DFT results

| Formula | Symmetry | Theory | ion-clamped dielectric constant | Wavenumber of the lowest optical phonon at the Γ point [cm⁻¹] | Highest Γ-point phonon frequency including LO–TO splitting [cm⁻¹] |
|---|---|---|---|---|---|
| orthorhombic strontium metaniobate (SrNb₂O₆) | Pnma | HSE | 4.49 | -83 | 904 |